HSE06 predicts that Hf2Ti4In2C in #139 (remark: doubtful: it includes the strain energy of another functional's geometry) has a formation energy of -0.4 eV per atom.
r2SCAN-L predicts that Zr3CP in Cmcm (remark: doubtful: it includes the strain energy of another functional's geometry) has a formation energy of -1.1 eV per atom.
SevenNet-l3i5 (machine-learned potential) predicts that Nd2CN2O2 in #164 has a formation energy of -2.1 eV per atom.
LDA gives ordered Mg0.25Zn0.75Rh in #166 (remark: doubtful: it includes the strain energy of another functional's geometry) a formation energy of -0.4 eV per atom.
PET-MAD-S 1.6 (machine-learned potential) predicts that Cu2Al2S2TeSe in #6 has a formation energy of -0.7 eV per atom.
GAM predicts that Y2SnTe4 in C2/m (remark: doubtful: it includes the strain energy of another functional's geometry) has a formation energy of -0.7 eV per atom.
MACE-MPA-0 (machine-learned potential) predicts that GeSi8C in #8 has a formation energy of 0.2 eV per atom.
r2SCAN predicts that CaAu2In2 in #139 has a formation energy of -0.6 eV per atom.
r2SCAN gives Sn4GeC3 in #215 a formation energy of 0.8 eV per atom.
PBEsol predicts that Cu2HgSiO4 in Pmn21 has a formation energy of -1.2 eV per atom.
PET-MAD-S 1.6 (machine-learned potential) predicts that Nb6InGa in Pm-3 has a formation energy of -0.1 eV per atom.
HSE06 predicts that Y3PSb2 in #139 (remark: doubtful: it includes the strain energy of another functional's geometry) has a formation energy of -1.5 eV per atom.